Computed values

compound, case, method, remark, result
F on O's site in amorphous In-Ga oxide (In:Ga = 1:1), mean over sites, HSE06, a learned potential made the glass; not checked against measurements; a lower hop is often missed; one hop doesn't show how mobile it is, "lowest single-hop barrier (charge +1, F moves to another place) 1.25 eV"
amorphous ZrSiO4 network, "reaction Zr-O + NH3 → Zr-NH2 + H-O of one molecule with one Zr-O bond, at one 1.93 Å bond selected for low transition-state and product energies, attacked Zr coordinated by 7 O, leaving O by 2 Zr, Zr–O–Zr angle 116°", r2SCAN+rVV10, a learned potential made the glass; other bonds change too; the attacked bond doesn't fully break, zero-point correction to the transition-state energy (relative to the free gas and the empty glass) 0.00 eV; zero-point correction to the reaction energy (from the free gas and the empty glass) 0.11 eV
Si substituting for Cu at the coincidence interface of Al-terminated θ-CuAl2(001) with N-terminated WC-type TaN(0001), "one solute atom per 1.08 nm², matched at 3:15 surface cells, rotated by 15°, TaN strained by 0.1% and -3.7%", RPBE, "the same calculation in r2SCAN missed its lab check; an idealized interface, with no sites tried inside the TaN; may depend strongly on the coverage; the conductor would break within itself first; the fracture surfaces are metastable", Rice-Wang change in the work of separation per solute atom (negative if embrittling) (solute on the CuAl2 fracture surface) -0.24 eV
Si(100)-(2×1):H (one H per dimer atom), "reaction Si-H* + AlH3(NMe3) → Si-AlH2(NMe3)* + H2 (ligand exchange on a hydrogen-ended surface), A_cell = 1.18 nm²", RPBE//r2SCAN+rVV10, not checked against measurements; includes a rearrangement after desorption, desorption energy of the gaseous product -0.22 eV